Ruddlesden–Popper TiLaNaO₄ (001) surface / the study of adsorption in HSE06 (starting from r2SCAN's structures) / ΔE_ads(OH) at the HSE06 level: 2.41 eV
MnLi₂GeO₄ (space group #31) / r2SCAN+U / V/N: 11.1 Å3/atom
Ni₆ScGe₄ (space group #187) / DFT (r2SCAN) / density ρ: 7.95 g/cm^3 / signed distance to the hull of all other phases (positive above): -3 meV per atom / cohesive energy (E_coh): 4.74 eV/atom / DOS at EF: 0.53 per eV per atom
CdMg₅O₆ (space group #12) / DFT (r2SCAN) / degree of elongation of the equilibrium particle shape: 1 / equilibrium crystal shape (ECS) flatness: 1.002 / Wulff area fraction of the main facet family: 67 % / average surface energy of the equilibrium crystal shape: 0.96 J m-2 / formation energy at a particle size of 5 nm: -2.543 eV/atom / sphericity (Wulff construction): 0.81
Ti₃Hf₂C₄ (101) surface (space group #12) / DFT (r2SCAN) / surface energy σ: 2.08 J m-2
TiZrAs (001) surface (space group #139) / DFT (r2SCAN) / work function: 2.86 eV
ZnMgLi₂N₂ (space group #160) / hybrid DFT (HSE06) / ΔHf: -0.49 eV/atom
Tl2SeO4 (space group Pnma), gap: G0W0, wavelength: 589, thickness: 500 / an independent-particle absorption spectrum (r2SCAN+rVV10, shifted to G0W0's gap) / theoretical absorption onset relative to the band gap: 0.01 eV / n(589 nm): 1.98 / birefringence value (Δn) at λ = 589 nm: 0.034 [measured: refractive index 1.964 (at 589 nm, greatest principal value)]
OsSn₃Cd₄Cu₈Te₈Se₈ (space group #44) / r2SCAN+rVV10 / V/N: 26.3 Å3/atom
Ba8ZrTi7O24 (space group I4mm) / hybrid DFT (HSE06) / theoretical band gap Eg: 3.35 eV
Mo₅As₄ (space group #87) / DFT (r2SCAN) / ΔHf: -0.32 eV/atom
Mg2CuAg (space group P4/mmm) / DFT (r2SCAN) / V/N: 16.6 Å3/atom
Dy₄Te₃S₄ (11-1) surface (space group #12) / HSE06, as a correction to r2SCAN+rVV10 (remark: 4f levels left out) / ionisation energy (IE) of the most stable crystal face calculated with HSE06: 5.79 eV / depth of the HSE06 conduction band minimum below the vacuum level: 3.73 eV
VCr₂O₆ (space group #136) / DFT (r2SCAN) / largest site-resolved magnetic moment: 2.01 Bohr magnetons / μ0M: 0.68 T / abs(P(EF)): 100 % / magnetic energy difference ΔE = E_other − EFM (lowest-energy other order): 51 meV per magnetic atom
ZrVGe (space group I4/mmm) / r2SCAN+rVV10 / largest site-resolved magnetic moment: 1.20 Bohr magnetons / μ0M: 0.00 T / abs(P(EF)): 0.00 % / magnetic energy difference ΔE = E_other − EFM (lowest-energy other order): -41 meV per magnetic atom
ZnLa₅Te₄ (space group #87) / r2SCAN+rVV10 / shear modulus μ: 28 GPa / elastic modulus: 73 GPa